Simulation summary

1. orthorhombic B4NiZr (010) surface (#65), film thickness 9.1 Å: r2SCAN E_vac − EF 4.33 eV
2. Mg2La3In (P4/mmm), (110) surface, 8.3 Å film: HSE06 E_vac − EF 3.25 eV
3. NbMnCoGa, (110) film, about 10 Å thick, with Rh for the outermost Co: optB86b-vdW E_vac − EF 4.68 eV
4. orthorhombic HfNTi2 (100) surface (#65), film thickness 11.4 Å: mBEEF E_vac − EF 4.28 eV
5. monoclinic Au3Ca2Pd2 (100) surface (#12), film thickness 13.4 Å: vdW-DF3-opt1 E_vac − EF 3.67 eV
6. tetragonal CaLa4N4 (001) surface (#87), film thickness 10.5 Å: r2SCAN E_vac − EF 2.16 eV
7. tetragonal NpS2 (001) surface (#129), film thickness 22.4 Å: PBEsol E_vac − EF 4.44 eV
8. tetragonal C4NbTa2Ti (110) surface (#123), film thickness 11.0 Å: HSE06 E_vac − EF 3.57 eV
9. tetragonal Fe4Si2Y (100) surface (#136), film thickness 3.5 Å: HSE06 (remark: doubtful) E_vac − EF 4.32 eV
10. tetragonal Mo4Rh5Zn (101) surface (#123), film thickness 5.4 Å: HSE06 E_vac − EF 4.12 eV
11. rhombohedral AsB4PSb2 (11-20) surface (#160), film thickness 5.2 Å: PBEsol E_vac − EF 5.19 eV
12. trigonal LaSr2Te3 (11-20) surface (#164), film thickness 9.2 Å: HSE06 (remark: doubtful) E_vac − EF 2.68 eV
13. rhombohedral Ca4Mg3 (10-10) surface (#148), film thickness 8.6 Å: HSEsol E_vac − EF 3.05 eV
14. AlOs, (110)-oriented slab, ~11 Å thick: HSE06 E_vac − EF 4.93 eV
15. tetragonal NiRu2Y3 (101) surface (#123), film thickness 9.6 Å: HSE06 E_vac − EF 3.07 eV
16. SrMgPd2 (R-3m), (11-20) surface, 9.0 Å film: HSE06 E_vac − EF 3.29 eV
17. hexagonal AlInLa (11-20) surface (#187), film thickness 7.1 Å: AM05 E_vac − EF 3.50 eV
18. tetragonal GaRh2Ta (110) surface (#123), film thickness 6.1 Å: HSE06 E_vac − EF 4.48 eV
19. hexagonal AuPSr (11-20) surface (#187), film thickness 10.6 Å: PBEsol+D3 E_vac − EF 3.50 eV
20. tetragonal Cr4W (110) surface (#87), film thickness 9.2 Å: r2SCAN E_vac − EF 3.86 eV
21. PtTa2Se6, neutral Pt-on-Se antisite (site 2 of 3) in a sheet, 27-atom cell: HSE06 (remark: doubtful) E_vac − EF 4.80 eV
22. monoclinic TiV5 (110) surface (#12), film thickness 3.6 Å: r2SCAN E_vac − EF 4.01 eV
23. Zr2VSe6 (R-3), sheet, 1 layer: rVV10 E_vac − EF 5.69 eV
24. tetragonal AlAu5Zn4 (110) surface (#123), film thickness 4.5 Å: PBEsol E_vac − EF 4.74 eV
25. hexagonal ordered Hf0.5Zr0.5B2 (11-20) surface (#191), film thickness 4.7 Å: HSE06 E_vac − EF 4.06 eV
26. Hf4MgN5, (001)-oriented slab, roughly 9 Å in thickness, a {100} face of the cubic parent, outermost magnesium substituted with zinc: HSE06 (remark: doubtful) E_vac − EF 1.60 eV
27. rhombohedral Ni4Sn2YZn (11-20) surface (#166), film thickness 10.5 Å: HISS E_vac − EF 4.45 eV
28. rhombohedral PdRh2Ru (11-20) surface (#166), film thickness 5.4 Å: HSE06 E_vac − EF 4.83 eV
29. orthorhombic NiScSi3 (100) surface (#65), film thickness 3.8 Å: r²SCAN+rVV10 E_vac − EF 4.74 eV
30. Se6TiV2, two-dimensional (2D) nanosheet: HSE06 (remark: doubtful: this k-mesh is coarse for a metal) E_vac − EF 5.36 eV
31. NbO-type NW (110) surface, film thickness 9.6 Å: r²SCAN+SOC E_vac − EF 3.70 eV [experimental value: NW (phase not stated): work function 5 eV (capacitor top electrode material)]
32. monoclinic NbTe6Ti2 (#12), two-dimensional (2D) nanosheet, 2 layers thick: MS-PBEl E_vac − EF 4.65 eV